First-principles data

Crystal, Space group, Functional, Result
C11H9BrO4, P21, r²SCAN+rVV10, effective hole mass parallel to a 2.9 m₀; m_h* (∥ b) 18 m₀
NaTaO2, P63/mmc, HSE06 hybrid DFT, computed VBM–CBM gap 2.35 eV